{"compound": "Ti4In2B2C", "space_group": "R-3m", "system": "spin-orbit: if heavy", "method": "r2SCAN", "phonon-limited resistivity at 300 K along the best direction [μΩ cm]": 10.81, "ratio of the highest to the lowest resistivity by direction": 4.92, "phonon-limited resistivity at 77 K by Ziman's formula in r2SCAN, with any correction for spin-orbit coupling [μΩ cm]": 1.35, "rise of the phonon-limited resistivity with temperature at 300 K in r2SCAN, with any correction for spin-orbit coupling [% per K]": 0.421, "Drude lifetime of the electrons at 300 K in r2SCAN, with any correction for spin-orbit coupling [fs]": 25.0, "plasma energy in r2SCAN, with any correction for spin-orbit coupling [eV]": 3.65}
{"compound": "RbAu5", "space_group": "P6/mmm", "method": "r2SCAN", "phonon-limited resistivity at 300 K along the best direction [μΩ cm]": 8.59, "ratio of the highest to the lowest resistivity by direction": 2.28, "phonon-limited resistivity at 77 K by Ziman's formula in r2SCAN [μΩ cm]": 3.16, "rise of the phonon-limited resistivity with temperature at 300 K in r2SCAN [% per K]": 0.339, "Drude lifetime of the electrons at 300 K in r2SCAN [fs]": 13.0, "plasma energy in r2SCAN [eV]": 5.23}
{"compound": "VMn2Co3Ge2Si", "space_group": "Amm2", "method": "PBEsol", "phonon-limited resistivity at 300 K along the best direction [μΩ cm]": 81.15, "mean spin polarisation of a current that phonons alone scatter [%]": 13, "size of the mean spin polarisation of a current that phonons alone scatter [%]": 13, "largest spin polarisation along any direction of a current that phonons alone scatter [%]": 63}
{"compound": "Fe3Co9Si3B", "space_group": "I4mm", "method": "PBEsol", "phonon-limited resistivity at 300 K along the best direction [μΩ cm]": 13.60, "mean spin polarisation of a current that phonons alone scatter [%]": 98, "size of the mean spin polarisation of a current that phonons alone scatter [%]": 98, "largest spin polarisation along any direction of a current that phonons alone scatter [%]": 99}
{"compound": "Ni3In2Ga", "space_group": "P-6m2", "method": "r2SCAN", "phonon-limited resistivity at 300 K along the best direction [μΩ cm]": 3.55, "ratio of the highest to the lowest resistivity by direction": 7.54, "phonon-limited resistivity at 77 K by Ziman's formula in r2SCAN [μΩ cm]": 1.34, "rise of the phonon-limited resistivity with temperature at 300 K in r2SCAN [% per K]": 0.361, "Drude lifetime of the electrons at 300 K in r2SCAN [fs]": 20.7, "plasma energy in r2SCAN [eV]": 5.29}
{"compound": "Ca4Sc3N5", "space_group": "R-3m", "system": "spin-orbit: if heavy", "method": "r2SCAN", "phonon-limited resistivity at 300 K along the best direction [μΩ cm]": 4.06, "ratio of the highest to the lowest resistivity by direction": 208.88, "phonon-limited resistivity at 77 K by Ziman's formula in r2SCAN, with any correction for spin-orbit coupling [μΩ cm]": 0.41, "rise of the phonon-limited resistivity with temperature at 300 K in r2SCAN, with any correction for spin-orbit coupling [% per K]": 0.441, "Drude lifetime of the electrons at 300 K in r2SCAN, with any correction for spin-orbit coupling [fs]": 139.7, "plasma energy in r2SCAN, with any correction for spin-orbit coupling [eV]": 2.40}
{"compound": "Fe3Co2Sn", "space_group": "P-3m1", "method": "PBEsol", "phonon-limited resistivity at 300 K along the best direction [μΩ cm]": 7.33, "mean spin polarisation of a current that phonons alone scatter [%]": 90, "size of the mean spin polarisation of a current that phonons alone scatter [%]": 90, "largest spin polarisation along any direction of a current that phonons alone scatter [%]": 94}
{"compound": "CaAg4Al8Si", "space_group": "P4mm", "method": "r2SCAN", "phonon-limited resistivity at 300 K along the best direction [μΩ cm]": 12.52}
{"compound": "MgIr2Sn2", "space_group": "Pmmn", "method": "PBEsol", "phonon-limited resistivity at 300 K along the best direction [μΩ cm]": 18.40, "ratio of the highest to the lowest resistivity by direction": 2.59, "phonon-limited resistivity at 77 K by Ziman's formula [μΩ cm]": 4.70, "rise of the phonon-limited resistivity with temperature at 300 K [% per K]": 0.350, "Drude lifetime of the electrons at 300 K [fs]": 11.6, "plasma energy in PBEsol [eV]": 4.17}
{"compound": "Mn2Al3", "space_group": "I4/mmm", "method": "PBEsol", "phonon-limited resistivity at 300 K along the best direction [μΩ cm]": 24.06, "size of the mean spin polarisation of a current that phonons alone scatter [%]": 0.00, "largest spin polarisation along any direction of a current that phonons alone scatter [%]": 0.00}
{"compound": "ScGe", "space_group": "Cmcm", "system": "spin-orbit: if heavy", "method": "r2SCAN", "phonon-limited resistivity at 300 K along the best direction [μΩ cm]": 10.93, "ratio of the highest to the lowest resistivity by direction": 5.73, "phonon-limited resistivity at 77 K by Ziman's formula in r2SCAN, with any correction for spin-orbit coupling [μΩ cm]": 2.67, "rise of the phonon-limited resistivity with temperature at 300 K in r2SCAN, with any correction for spin-orbit coupling [% per K]": 0.377, "Drude lifetime of the electrons at 300 K in r2SCAN, with any correction for spin-orbit coupling [fs]": 14.2, "plasma energy in r2SCAN, with any correction for spin-orbit coupling [eV]": 3.98}
{"compound": "Ni2InGa", "space_group": "P-6m2", "system": "spin-orbit: if heavy", "method": "r2SCAN", "phonon-limited resistivity at 300 K along the best direction [μΩ cm]": 3.68, "ratio of the highest to the lowest resistivity by direction": 7.85, "phonon-limited resistivity at 77 K by Ziman's formula in r2SCAN, with any correction for spin-orbit coupling [μΩ cm]": 1.31, "rise of the phonon-limited resistivity with temperature at 300 K in r2SCAN, with any correction for spin-orbit coupling [% per K]": 0.364, "Drude lifetime of the electrons at 300 K in r2SCAN, with any correction for spin-orbit coupling [fs]": 23.2, "plasma energy in r2SCAN, with any correction for spin-orbit coupling [eV]": 4.89}
{"compound": "ScZr2N3", "space_group": "P4/nmm", "system": "spin-orbit: if heavy", "method": "r2SCAN", "phonon-limited resistivity at 300 K along the best direction [μΩ cm]": 15.22, "ratio of the highest to the lowest resistivity by direction": 1.55, "phonon-limited resistivity at 77 K by Ziman's formula in r2SCAN, with any correction for spin-orbit coupling [μΩ cm]": 1.41, "rise of the phonon-limited resistivity with temperature at 300 K in r2SCAN, with any correction for spin-orbit coupling [% per K]": 0.439, "Drude lifetime of the electrons at 300 K in r2SCAN, with any correction for spin-orbit coupling [fs]": 6.2, "plasma energy in r2SCAN, with any correction for spin-orbit coupling [eV]": 6.78}
{"compound": "Co3B", "space_group": "Cmcm", "method": "PBEsol", "phonon-limited resistivity at 300 K along the best direction [μΩ cm]": 11.98, "mean spin polarisation of a current that phonons alone scatter [%]": 70, "size of the mean spin polarisation of a current that phonons alone scatter [%]": 70, "largest spin polarisation along any direction of a current that phonons alone scatter [%]": 85}
{"compound": "B2 YRh", "method": "PBEsol", "phonon-limited resistivity at 300 K along the best direction [μΩ cm]": 7.06, "ratio of the highest to the lowest resistivity by direction": 1.00, "phonon-limited resistivity at 77 K by Ziman's formula [μΩ cm]": 1.35, "rise of the phonon-limited resistivity with temperature at 300 K [% per K]": 0.350, "Drude lifetime of the electrons at 300 K [fs]": 36.0, "plasma energy in PBEsol [eV]": 4.39}
{"compound": "Sm9Ga4", "space_group": "I4/m", "method": "r2SCAN", "phonon-limited resistivity at 300 K along the best direction [μΩ cm]": 187.99}
{"compound": "Ti3BeB5", "space_group": "P-62m", "method": "PBEsol", "phonon-limited resistivity at 300 K along the best direction [μΩ cm]": 6.49, "ratio of the highest to the lowest resistivity by direction": 1.68, "phonon-limited resistivity at 77 K by Ziman's formula [μΩ cm]": 0.21, "rise of the phonon-limited resistivity with temperature at 300 K [% per K]": 0.536, "Drude lifetime of the electrons at 300 K [fs]": 33.0, "plasma energy in PBEsol [eV]": 4.45}
{"compound": "LaMn2Ge2", "space_group": "I4/mmm", "method": "PBEsol", "phonon-limited resistivity at 300 K along the best direction [μΩ cm]": 177.45, "size of the mean spin polarisation of a current that phonons alone scatter [%]": 0.00, "largest spin polarisation along any direction of a current that phonons alone scatter [%]": 0.00}
{"compound": "NiCuAl3Ge", "space_group": "R3m", "system": "spin-orbit: if heavy", "method": "r2SCAN", "phonon-limited resistivity at 300 K along the best direction [μΩ cm]": 6.77, "ratio of the highest to the lowest resistivity by direction": 1.17, "phonon-limited resistivity at 77 K by Ziman's formula in r2SCAN, with any correction for spin-orbit coupling [μΩ cm]": 0.82, "rise of the phonon-limited resistivity with temperature at 300 K in r2SCAN, with any correction for spin-orbit coupling [% per K]": 0.388, "Drude lifetime of the electrons at 300 K in r2SCAN, with any correction for spin-orbit coupling [fs]": 13.9, "plasma energy in r2SCAN, with any correction for spin-orbit coupling [eV]": 7.04}
{"compound": "Nb2CH", "space_group": "P3m1", "method": "PBEsol", "phonon-limited resistivity at 300 K along the best direction [μΩ cm]": 9.53, "ratio of the highest to the lowest resistivity by direction": 1.01, "phonon-limited resistivity at 77 K by Ziman's formula [μΩ cm]": 0.89, "rise of the phonon-limited resistivity with temperature at 300 K [% per K]": 0.433, "Drude lifetime of the electrons at 300 K [fs]": 17.3, "plasma energy in PBEsol [eV]": 5.44}
{"compound": "TiZnAl6", "space_group": "P4/mmm", "system": "spin-orbit: if heavy", "method": "r2SCAN", "phonon-limited resistivity at 300 K along the best direction [μΩ cm]": 14.04, "ratio of the highest to the lowest resistivity by direction": 1.56, "phonon-limited resistivity at 77 K by Ziman's formula in r2SCAN, with any correction for spin-orbit coupling [μΩ cm]": 1.89, "rise of the phonon-limited resistivity with temperature at 300 K in r2SCAN, with any correction for spin-orbit coupling [% per K]": 0.386, "Drude lifetime of the electrons at 300 K in r2SCAN, with any correction for spin-orbit coupling [fs]": 8.6, "plasma energy in r2SCAN, with any correction for spin-orbit coupling [eV]": 5.99}
{"compound": "Fe5Co5Al6Si4", "space_group": "I-4", "method": "PBEsol", "phonon-limited resistivity at 300 K along the best direction [μΩ cm]": 3.24, "ratio of the highest to the lowest resistivity by direction": 1.01, "phonon-limited resistivity at 77 K by Ziman's formula [μΩ cm]": 0.20, "rise of the phonon-limited resistivity with temperature at 300 K [% per K]": 0.445, "Drude lifetime of the electrons at 300 K [fs]": 138.4, "plasma energy in PBEsol [eV]": 3.30}
{"compound": "LiTi6C5O2", "space_group": "R-3m", "method": "PBEsol", "phonon-limited resistivity at 300 K along the best direction [μΩ cm]": 18.58, "ratio of the highest to the lowest resistivity by direction": 42.78, "phonon-limited resistivity at 77 K by Ziman's formula [μΩ cm]": 1.06, "rise of the phonon-limited resistivity with temperature at 300 K [% per K]": 0.541, "Drude lifetime of the electrons at 300 K [fs]": 20.0, "plasma energy in PBEsol [eV]": 2.98}
{"compound": "NiGe", "space_group": "P6_3/mmc", "system": "spin-orbit: if heavy", "method": "r2SCAN", "phonon-limited resistivity at 300 K along the best direction [μΩ cm]": 14.41, "ratio of the highest to the lowest resistivity by direction": 1.68, "phonon-limited resistivity at 77 K by Ziman's formula in r2SCAN, with any correction for spin-orbit coupling [μΩ cm]": 3.52, "rise of the phonon-limited resistivity with temperature at 300 K in r2SCAN, with any correction for spin-orbit coupling [% per K]": 0.346, "Drude lifetime of the electrons at 300 K in r2SCAN, with any correction for spin-orbit coupling [fs]": 5.4, "plasma energy in r2SCAN, with any correction for spin-orbit coupling [eV]": 7.39}
{"compound": "NbMo2", "space_group": "I4/mmm", "method": "PBEsol", "phonon-limited resistivity at 300 K along the best direction [μΩ cm]": 4.44, "ratio of the highest to the lowest resistivity by direction": 1.22, "phonon-limited resistivity at 77 K by Ziman's formula [μΩ cm]": 0.49, "rise of the phonon-limited resistivity with temperature at 300 K [% per K]": 0.384, "Drude lifetime of the electrons at 300 K [fs]": 18.5, "plasma energy in PBEsol [eV]": 7.49}
{"compound": "Fe5Co4Al", "space_group": "R-3m", "method": "PBEsol", "phonon-limited resistivity at 300 K along the best direction [μΩ cm]": 4.22, "mean spin polarisation of a current that phonons alone scatter [%]": 87, "size of the mean spin polarisation of a current that phonons alone scatter [%]": 87, "largest spin polarisation along any direction of a current that phonons alone scatter [%]": 89}
{"compound": "Fe3Co2", "space_group": "I4/mmm", "method": "PBEsol", "phonon-limited resistivity at 300 K along the best direction [μΩ cm]": 2.34, "mean spin polarisation of a current that phonons alone scatter [%]": 91, "size of the mean spin polarisation of a current that phonons alone scatter [%]": 91, "largest spin polarisation along any direction of a current that phonons alone scatter [%]": 92}
{"compound": "Fe2Co3", "space_group": "I4/mmm", "method": "PBEsol", "phonon-limited resistivity at 300 K along the best direction [μΩ cm]": 2.43, "mean spin polarisation of a current that phonons alone scatter [%]": 96, "size of the mean spin polarisation of a current that phonons alone scatter [%]": 96, "largest spin polarisation along any direction of a current that phonons alone scatter [%]": 97}
{"compound": "NiGa", "space_group": "P6/mmm", "system": "spin-orbit: if heavy", "method": "r2SCAN", "phonon-limited resistivity at 300 K along the best direction [μΩ cm]": 2.88, "ratio of the highest to the lowest resistivity by direction": 8.86, "phonon-limited resistivity at 77 K by Ziman's formula in r2SCAN, with any correction for spin-orbit coupling [μΩ cm]": 0.99, "rise of the phonon-limited resistivity with temperature at 300 K in r2SCAN, with any correction for spin-orbit coupling [% per K]": 0.368, "Drude lifetime of the electrons at 300 K in r2SCAN, with any correction for spin-orbit coupling [fs]": 22.1, "plasma energy in r2SCAN, with any correction for spin-orbit coupling [eV]": 5.61}
{"compound": "Sc2ON", "space_group": "P4/nmm", "system": "spin-orbit: if heavy", "method": "r2SCAN", "phonon-limited resistivity at 300 K along the best direction [μΩ cm]": 13.32, "ratio of the highest to the lowest resistivity by direction": 2.46, "phonon-limited resistivity at 77 K by Ziman's formula in r2SCAN, with any correction for spin-orbit coupling [μΩ cm]": 0.65, "rise of the phonon-limited resistivity with temperature at 300 K in r2SCAN, with any correction for spin-orbit coupling [% per K]": 0.475, "Drude lifetime of the electrons at 300 K in r2SCAN, with any correction for spin-orbit coupling [fs]": 11.3, "plasma energy in r2SCAN, with any correction for spin-orbit coupling [eV]": 5.10}
{"compound": "YCu6Si2", "space_group": "P4/mmm", "system": "spin-orbit: if heavy", "method": "r2SCAN", "phonon-limited resistivity at 300 K along the best direction [μΩ cm]": 9.49, "ratio of the highest to the lowest resistivity by direction": 1.18, "phonon-limited resistivity at 77 K by Ziman's formula in r2SCAN, with any correction for spin-orbit coupling [μΩ cm]": 1.65, "rise of the phonon-limited resistivity with temperature at 300 K in r2SCAN, with any correction for spin-orbit coupling [% per K]": 0.370, "Drude lifetime of the electrons at 300 K in r2SCAN, with any correction for spin-orbit coupling [fs]": 14.1, "plasma energy in r2SCAN, with any correction for spin-orbit coupling [eV]": 5.73}
{"compound": "ScCuAl4", "space_group": "I4/mmm", "method": "r2SCAN", "phonon-limited resistivity at 300 K along the best direction [μΩ cm]": 8.35, "ratio of the highest to the lowest resistivity by direction": 3.63, "phonon-limited resistivity at 77 K by Ziman's formula in r2SCAN [μΩ cm]": 1.20, "rise of the phonon-limited resistivity with temperature at 300 K in r2SCAN [% per K]": 0.393, "Drude lifetime of the electrons at 300 K in r2SCAN [fs]": 21.5, "plasma energy in r2SCAN [eV]": 4.55}